| compound | space group | system | method | remark | shortest As–As distance [Å] |
|---|---|---|---|---|---|
| Zr2Pt4S6AsSe5 | Cm | far pair | r2SCAN+D3(BJ) | - | 7.824 |
| ordered In7.5Ga4.5Te6Se5As | Cm | two dopants in close proximity | r2SCAN+D3(BJ) | doubtful: the cells may differ in a second way, such as a distortion that only some of them made, so their differences needn't come from the stated change | 2.631 |